Calculated properties

optB88-vdW//rev-vdW-DF2 run on the reaction SiH(CH3)3* → Si(CH3)3* + H* on Ir(111) (remark: not checked against measurements) finished: ΔrE for separately adsorbed species = -1.39 eV